Relaxed structures from a DFT study of As on Si's site at the perfect 60° dislocation in Si (Fd-3m)

They can include metastable forms and reference structures, such as a clean host or a free molecule. Learned potentials proposed many of the starting structures, and made any amorphous part.

The defect in the dipole's cell (AsSi575, net moment 1 μB), relaxed in r2SCAN:
576
Lattice="18.2425 -18.9558 -1.0481 21.6862 18.9558 0.6063 0 0 15.3992" pbc="T T T"
Si 23.866 -0.399 -0.175
Si 17.624 -2.762 -0.059
Si 26.008 0.478 -0.144
Si 19.823 -16.202 0.009
Si 22.108 -15.402 0.022
Si 15.475 -3.598 0.008
Si 22.104 -3.557 -0.029
Si 24.315 -2.74 -0.006
Si 15.467 -15.434 0.06
Si 15.632 -13.083 0.132
Si 22.273 -13.034 0.072
Si 17.839 -12.252 0.087
Si 24.547 -12.27 0.113
Si 17.889 -9.892 0.106
Si 24.593 -9.875 0.11
Si 20.1 -9.086 0.083
Si 13.498 -6.835 0.144
Si 20.048 -6.722 0.052
Si 26.838 -6.648 0.125
Si 15.64 -5.951 0.087
Si 22.26 -5.924 0.052
Si 29.077 -3.305 0.15
Si 11.298 -3.18 0.143
Si 13.54 -9.153 0.173
Si 26.848 -9.074 0.17
Si 29.088 -5.757 0.191
Si 11.341 -9.887 0.339
Si 10.892 -0.932 0.331
Si 31.501 -2.628 0.369
Si 9.127 -6.145 0.479
Si 38.799 -0.427 0.517
Si 32.086 -0.294 0.489
Si 34.421 0.411 0.504
Si 6.912 -6.787 0.6
Si 9.143 -3.859 0.586
Si 34.926 2.735 0.719
Si 4.99 -2.748 0.754
Si 30.818 3.833 0.901
Si 33.028 6.762 0.878
Si 5.435 -0.412 0.968
Si 7.709 0.31 1.038
Si 1.148 0.411 0.975
Si 30.815 6.12 1.005
Si 8.4 2.62 1.134
Si 28.599 9.862 1.134
Si 28.703 3.043 1.263
Si 10.841 3.291 1.342
Si 10.841 5.745 1.297
Si 26.462 6.769 1.291
Si 13.086 9.064 1.318
Si 26.411 9.099 1.282
Si 24.303 13.063 1.344
Si 17.676 5.913 1.432
Si 24.301 5.934 1.387
Si 13.093 6.637 1.361
Si 19.888 6.709 1.427
Si 19.836 9.072 1.399
Si 15.342 9.865 1.376
Si 22.048 9.875 1.372
Si 22.096 12.235 1.393
Si 15.388 12.26 1.377
Si 17.664 13.021 1.415
Si 24.458 15.415 1.417
Si 15.621 2.726 1.495
Si 22.309 2.744 1.534
Si 17.829 3.547 1.513
Si 24.456 3.584 1.475
Si 17.83 15.389 1.466
Si 20.117 16.187 1.477
Si 29.133 0.815 1.565
Si 13.973 -0.458 1.676
Si 20.541 -0.414 1.724
Si 16.111 0.388 1.665
Si 22.72 0.402 1.728
Si 27.189 -0.337 1.81
Si 18.752 -15.402 1.942
Si 18.754 -3.568 1.882
Si 14.374 -2.808 1.928
Si 20.938 -2.761 1.873
Si 16.512 -16.239 1.963
Si 18.926 -13.041 2.001
Si 21.165 -12.24 1.997
Si 21.217 -9.873 2.007
Si 16.797 -9.096 2.037
Si 23.454 -9.084 2.025
Si 16.738 -6.743 2.013
Si 23.415 -6.705 1.99
Si 18.922 -5.928 1.969
Si 25.648 -5.893 2.03
Si 12.363 -3.909 2.047
Si 25.532 -3.513 1.954
Si 27.775 -2.645 2.024
Si 14.583 -12.258 2.068
Si 14.614 -9.922 2.095
Si 27.973 -9.919 2.114
Si 30.227 -6.615 2.142
Si 12.434 -6.191 2.122
Si 32.516 -5.875 2.249
Si 10.237 -9.167 2.302
Si 32.634 -3.487 2.289
Si 34.981 -2.757 2.348
Si 10.229 -6.866 2.364
Si 35.467 -0.422 2.418
Si 37.75 0.381 2.445
Si 5.864 -5.966 2.547
Si 8.124 -2.953 2.546
Si 31.257 0.7 2.461
Si 5.937 -3.639 2.646
Si 33.979 3.622 2.68
Si 10.844 -0.899 2.776
Si 31.779 2.958 2.785
Si 34.066 5.95 2.777
Si 2.191 -0.399 2.898
Si 4.479 0.405 2.937
Si 8.567 -0.671 2.958
Si 4.953 2.743 2.994
Si 29.718 6.825 2.972
Si 29.698 9.128 3.031
Si 7.299 3.466 3.061
Si 7.42 5.857 3.094
Si 27.562 6.011 3.207
Si 9.708 6.601 3.199
Si 11.961 9.906 3.225
Si 25.318 9.913 3.202
Si 25.349 12.245 3.247
Si 12.147 2.625 3.322
Si 27.672 3.675 3.29
Si 14.284 5.879 3.306
Si 16.519 6.693 3.344
Si 23.194 6.726 3.31
Si 16.48 9.073 3.31
Si 23.139 9.079 3.288
Si 18.72 9.86 3.323
Si 18.772 12.228 3.336
Si 21.013 13.028 3.329
Si 25.57 2.781 3.403
Si 14.393 3.496 3.383
Si 21.174 3.556 3.439
Si 21.009 5.915 3.355
Si 21.189 15.388 3.389
Si 23.433 16.22 3.368
Si 12.686 0.306 3.503
Si 18.991 2.748 3.459
Si 17.222 -0.423 3.63
Si 19.386 0.401 3.622
Si 23.902 -0.4 3.691
Si 26.066 0.468 3.709
Si 22.103 -3.558 3.82
Si 17.634 -2.766 3.798
Si 24.316 -2.745 3.846
Si 19.819 -16.199 3.857
Si 15.478 -15.432 3.906
Si 22.102 -15.396 3.87
Si 22.271 -13.03 3.92
Si 17.844 -12.252 3.937
Si 20.101 -9.086 3.931
Si 20.048 -6.721 3.899
Si 15.641 -5.956 3.943
Si 22.26 -5.925 3.901
Si 15.487 -3.601 3.853
Si 11.22 -3 3.856
Si 15.636 -13.077 3.974
Si 24.545 -12.267 3.96
Si 17.89 -9.891 3.955
Si 24.592 -9.874 3.959
Si 26.848 -9.075 4.02
Si 13.513 -6.871 4.049
Si 26.839 -6.651 3.978
Si 29.092 -5.764 4.043
Si 29.084 -3.316 4.004
Si 13.545 -9.181 4.053
Si 11.34 -9.903 4.195
Si 31.521 -2.652 4.216
Si 9.136 -6.098 4.316
Si 32.159 -0.339 4.324
Si 6.922 -6.757 4.441
Si 9.135 -3.799 4.41
Si 38.794 -0.429 4.36
Si 34.461 0.402 4.362
Si 5.015 -2.748 4.618
Si 34.941 2.736 4.571
Si 33.019 6.745 4.736
Si 1.127 0.416 4.813
Si 30.805 3.794 4.777
Si 5.537 -0.423 4.858
Si 30.804 6.091 4.862
Si 7.88 0.289 4.975
Si 8.433 2.626 4.994
Si 28.6 9.89 4.977
Si 26.434 6.838 5.097
Si 26.399 9.152 5.107
Si 10.857 3.3 5.201
Si 10.847 5.75 5.152
Si 24.3 5.937 5.228
Si 13.097 6.639 5.213
Si 13.088 9.065 5.17
Si 19.836 9.072 5.248
Si 15.344 9.864 5.227
Si 22.048 9.877 5.22
Si 22.098 12.237 5.243
Si 15.391 12.257 5.23
Si 24.309 13.059 5.195
Si 15.607 2.727 5.341
Si 28.721 2.959 5.271
Si 24.455 3.582 5.314
Si 17.671 5.91 5.281
Si 19.885 6.707 5.276
Si 17.665 13.018 5.264
Si 17.832 15.385 5.314
Si 24.474 15.414 5.274
Si 20.115 16.185 5.323
Si 22.304 2.752 5.374
Si 17.822 3.542 5.361
Si 13.84 -0.502 5.497
Si 16.005 0.378 5.496
Si 20.541 -0.415 5.562
Si 22.702 0.408 5.556
Si 18.758 -3.571 5.737
Si 20.939 -2.761 5.724
Si 27.245 -0.324 5.69
Si 16.517 -16.234 5.816
Si 18.757 -15.403 5.797
Si 21.167 -12.241 5.849
Si 23.415 -6.705 5.841
Si 18.929 -5.93 5.821
Si 12.291 -3.737 5.81
Si 25.537 -3.509 5.804
Si 14.377 -2.81 5.764
Si 18.928 -13.042 5.853
Si 14.598 -12.274 5.923
Si 21.217 -9.873 5.858
Si 16.802 -9.095 5.888
Si 23.455 -9.085 5.876
Si 16.746 -6.741 5.864
Si 12.387 -6.062 5.938
Si 25.649 -5.891 5.882
Si 27.784 -2.64 5.874
Si 14.631 -9.949 5.955
Si 27.974 -9.915 5.966
Si 30.23 -6.613 5.997
Si 10.241 -9.143 6.143
Si 32.521 -5.876 6.104
Si 32.647 -3.489 6.147
Si 10.221 -6.841 6.204
Si 34.994 -2.76 6.2
Si 35.501 -0.428 6.277
Si 37.775 0.382 6.3
Si 31.384 0.656 6.275
Si 5.881 -5.956 6.402
Si 8.186 -2.95 6.419
Si 29.097 0.878 6.401
Si 5.981 -3.627 6.51
Si 34.009 3.626 6.536
Si 31.822 2.944 6.636
Si 34.078 5.952 6.629
Si 2.167 -0.398 6.724
Si 4.436 0.415 6.744
Si 4.95 2.747 6.835
Si 29.708 6.855 6.809
Si 8.769 -0.726 6.916
Si 7.298 3.48 6.901
Si 7.418 5.867 6.94
Si 29.701 9.154 6.871
Si 27.505 6.168 7.029
Si 9.708 6.606 7.049
Si 27.575 3.884 7.07
Si 23.141 9.084 7.136
Si 11.963 9.908 7.077
Si 25.323 9.916 7.059
Si 25.361 12.25 7.101
Si 12.151 2.595 7.182
Si 25.56 2.793 7.244
Si 14.392 3.486 7.238
Si 14.282 5.872 7.16
Si 21.011 5.917 7.204
Si 16.517 6.69 7.195
Si 23.196 6.73 7.155
Si 16.479 9.07 7.161
Si 18.719 9.858 7.173
Si 18.77 12.226 7.186
Si 21.01 13.025 7.178
Si 21.181 15.385 7.237
Si 23.42 16.218 7.211
Si 18.99 2.749 7.305
Si 21.173 3.557 7.285
Si 17.208 -0.419 7.445
Si 12.752 0.281 7.427
Si 23.822 -0.4 7.518
Si 19.379 0.401 7.45
Si 25.963 0.445 7.515
Si 17.623 -2.76 7.64
Si 19.828 -16.203 7.711
Si 22.111 -15.402 7.723
Si 15.475 -3.597 7.708
Si 22.104 -3.558 7.67
Si 24.312 -2.737 7.692
Si 15.489 -15.432 7.766
Si 15.641 -13.081 7.833
Si 22.275 -13.033 7.772
Si 24.549 -12.269 7.813
Si 17.846 -12.25 7.788
Si 17.891 -9.89 7.806
Si 24.595 -9.874 7.811
Si 20.102 -9.085 7.783
Si 13.5 -6.831 7.844
Si 20.048 -6.722 7.752
Si 26.843 -6.644 7.828
Si 15.641 -5.949 7.787
Si 22.259 -5.924 7.752
Si 11.299 -3.177 7.842
Si 13.542 -9.148 7.873
Si 26.85 -9.071 7.872
Si 29.096 -5.751 7.896
Si 29.096 -3.296 7.855
Si 11.343 -9.877 8.039
Si 10.892 -0.929 8.031
Si 31.543 -2.625 8.065
Si 9.128 -6.139 8.178
Si 38.814 -0.43 8.221
Si 32.238 -0.317 8.192
Si 34.515 0.397 8.227
Si 6.912 -6.777 8.298
Si 9.143 -3.854 8.286
Si 34.958 2.733 8.427
Si 4.989 -2.748 8.454
Si 30.805 3.852 8.586
Si 33.029 6.774 8.576
Si 5.431 -0.412 8.668
Si 7.707 0.309 8.738
Si 1.158 0.408 8.677
Si 30.813 6.136 8.693
Si 8.399 2.619 8.834
Si 28.594 9.875 8.83
Si 29.058 0.913 8.855
Si 28.645 3.167 8.968
Si 10.841 3.291 9.043
Si 10.841 5.745 8.998
Si 26.42 6.846 8.986
Si 13.087 9.064 9.021
Si 26.39 9.156 8.981
Si 24.304 13.059 9.044
Si 17.676 5.915 9.132
Si 24.289 5.939 9.08
Si 13.094 6.637 9.062
Si 19.889 6.71 9.126
Si 19.837 9.073 9.098
Si 15.344 9.862 9.08
Si 22.049 9.876 9.07
Si 22.096 12.236 9.093
Si 15.392 12.257 9.085
Si 17.667 13.018 9.117
Si 24.457 15.413 9.117
Si 15.622 2.727 9.195
Si 22.294 2.752 9.226
Si 17.83 3.549 9.212
Si 24.443 3.586 9.156
Si 17.837 15.385 9.171
Si 20.123 16.185 9.178
Si 13.974 -0.456 9.377
Si 20.517 -0.415 9.419
Si 16.112 0.39 9.366
Si 22.684 0.408 9.415
Si 27.185 -0.279 9.472
Si 18.76 -15.4 9.646
Si 18.752 -3.569 9.581
Si 25.544 -3.49 9.65
Si 14.376 -2.806 9.628
Si 20.934 -2.76 9.571
Si 16.525 -16.238 9.671
Si 18.931 -13.039 9.702
Si 21.169 -12.237 9.698
Si 21.22 -9.869 9.708
Si 16.796 -9.098 9.736
Si 23.458 -9.078 9.725
Si 16.737 -6.744 9.712
Si 23.42 -6.697 9.689
Si 18.92 -5.929 9.669
Si 25.654 -5.876 9.729
Si 12.364 -3.905 9.746
Si 27.785 -2.593 9.714
Si 14.58 -12.261 9.765
Si 14.613 -9.924 9.794
Si 27.975 -9.917 9.815
Si 30.228 -6.607 9.848
Si 12.436 -6.187 9.821
Si 10.238 -9.157 10
Si 32.518 -5.87 9.956
Si 32.639 -3.48 10
Si 31.172 0.703 10.017
Si 10.23 -6.858 10.064
Si 34.99 -2.759 10.053
Si 35.513 -0.431 10.144
Si 5.864 -5.965 10.25
Si 8.123 -2.952 10.246
Si 37.779 0.38 10.158
Si 5.937 -3.638 10.347
Si 33.964 3.613 10.366
Si 10.844 -0.898 10.476
Si 31.76 2.94 10.45
Si 34.061 5.944 10.469
Si 2.193 -0.402 10.604
Si 4.48 0.404 10.64
Si 8.566 -0.67 10.658
Si 4.954 2.742 10.696
Si 29.714 6.844 10.66
Si 29.698 9.143 10.726
Si 7.3 3.466 10.762
Si 7.421 5.858 10.795
Si 27.598 3.808 10.934
Si 27.528 6.112 10.888
Si 9.709 6.602 10.9
Si 11.962 9.911 10.927
Si 25.314 9.923 10.922
Si 12.149 2.625 11.023
Si 14.286 5.878 11.008
Si 16.521 6.693 11.046
Si 23.191 6.728 11.01
Si 16.482 9.073 11.014
Si 23.137 9.081 10.989
Si 18.722 9.859 11.026
Si 18.774 12.227 11.04
Si 25.346 12.251 10.957
Si 21.015 13.026 11.031
Si 25.545 2.805 11.093
Si 14.395 3.495 11.085
Si 21.173 3.558 11.14
Si 21.007 5.917 11.058
Si 21.19 15.387 11.094
Si 23.434 16.215 11.072
Si 12.687 0.306 11.204
Si 18.99 2.749 11.16
Si 17.223 -0.422 11.334
Si 19.387 0.402 11.328
Si 23.867 -0.391 11.36
Si 26.016 0.482 11.368
Si 22.103 -3.554 11.517
Si 17.634 -2.765 11.498
Si 24.314 -2.732 11.538
Si 19.822 -16.198 11.562
Si 15.47 -15.43 11.603
Si 22.104 -15.394 11.572
Si 22.273 -13.028 11.621
Si 17.842 -12.251 11.635
Si 20.101 -9.084 11.631
Si 20.048 -6.72 11.598
Si 15.641 -5.955 11.642
Si 22.261 -5.921 11.599
Si 15.488 -3.6 11.553
Si 11.22 -2.999 11.556
Si 15.632 -13.076 11.672
Si 24.546 -12.264 11.66
Si 17.889 -9.891 11.655
Si 24.594 -9.87 11.659
Si 26.849 -9.068 11.719
Si 13.513 -6.87 11.748
Si 26.842 -6.641 11.675
Si 29.089 -5.741 11.743
Si 29.082 -3.282 11.698
Si 13.546 -9.179 11.751
Si 11.341 -9.898 11.892
Si 31.512 -2.609 11.909
Si 9.136 -6.098 12.018
Si 32.101 -0.27 11.976
Si 34.434 0.409 12.041
Si 6.923 -6.759 12.143
Si 9.135 -3.799 12.111
Si 38.8 -0.431 12.077
Si 5.015 -2.749 12.321
Si 34.931 2.735 12.259
Si 30.806 3.824 12.434
Si 33.022 6.752 12.427
Si 1.131 0.416 12.522
Si 30.805 6.112 12.548
Si 5.538 -0.424 12.56
Si 7.881 0.289 12.676
As 29.152 0.739 12.729
Si 8.434 2.626 12.695
Si 28.602 9.887 12.681
Si 28.688 3.038 12.811
Si 26.436 6.835 12.829
Si 26.401 9.151 12.828
Si 10.857 3.299 12.901
Si 10.848 5.75 12.852
Si 24.297 5.944 12.932
Si 13.098 6.639 12.912
Si 13.088 9.065 12.87
Si 15.343 9.866 12.93
Si 22.05 9.875 12.924
Si 22.099 12.235 12.947
Si 15.39 12.26 12.934
Si 24.31 13.058 12.907
Si 15.61 2.725 13.043
Si 24.445 3.59 13.015
Si 17.673 5.908 12.984
Si 19.887 6.705 12.981
Si 19.837 9.07 12.951
Si 17.665 13.018 12.967
Si 17.83 15.385 13.021
Si 24.474 15.413 12.981
Si 20.114 16.184 13.028
Si 22.3 2.752 13.078
Si 17.825 3.54 13.065
Si 13.841 -0.503 13.198
Si 16.007 0.377 13.199
Si 20.554 -0.412 13.268
Si 22.72 0.411 13.261
Si 18.759 -3.571 13.436
Si 20.942 -2.76 13.423
Si 27.165 -0.281 13.373
Si 16.505 -16.233 13.514
Si 18.749 -15.403 13.496
Si 21.166 -12.239 13.549
Si 23.418 -6.698 13.539
Si 18.928 -5.93 13.52
Si 12.29 -3.741 13.51
Si 25.538 -3.492 13.5
Si 14.376 -2.812 13.465
Si 18.925 -13.042 13.552
Si 14.587 -12.281 13.62
Si 21.218 -9.87 13.558
Si 16.799 -9.098 13.587
Si 23.457 -9.08 13.575
Si 16.745 -6.743 13.563
Si 12.385 -6.066 13.638
Si 25.652 -5.879 13.578
Si 27.778 -2.598 13.571
Si 14.626 -9.953 13.653
Si 27.974 -9.913 13.663
Si 30.226 -6.607 13.691
Si 10.239 -9.152 13.842
Si 32.514 -5.859 13.801
Si 32.627 -3.464 13.842
Si 10.219 -6.848 13.904
Si 34.979 -2.751 13.9
Si 35.455 -0.415 13.972
Si 37.746 0.384 14.002
Si 31.22 0.704 13.951
Si 5.882 -5.96 14.105
Si 8.186 -2.952 14.12
Si 5.982 -3.63 14.211
Si 33.973 3.612 14.218
Si 31.768 2.954 14.319
Si 34.064 5.941 14.322
Si 2.17 -0.397 14.43
Si 4.439 0.416 14.447
Si 4.952 2.748 14.536
Si 29.717 6.837 14.512
Si 8.769 -0.728 14.616
Si 7.299 3.481 14.601
Si 7.419 5.868 14.639
Si 29.699 9.139 14.573
Si 27.54 6.069 14.722
Si 9.708 6.608 14.747
Si 27.616 3.755 14.76
Si 23.144 9.081 14.841
Si 11.962 9.912 14.773
Si 25.33 9.903 14.778
Si 25.364 12.241 14.812
Si 12.151 2.594 14.882
Si 14.391 3.485 14.938
Si 14.282 5.871 14.859
Si 21.015 5.914 14.909
Si 16.516 6.688 14.895
Si 23.2 6.728 14.863
Si 16.479 9.069 14.861
Si 18.718 9.857 14.875
Si 18.77 12.225 14.888
Si 21.009 13.024 14.88
Si 21.182 15.384 14.939
Si 23.419 16.221 14.913
Si 18.995 2.747 15.01
Si 25.546 2.798 14.951
Si 21.18 3.554 14.994
Si 17.216 -0.42 15.148
Si 12.751 0.279 15.127
Si 19.391 0.399 15.157
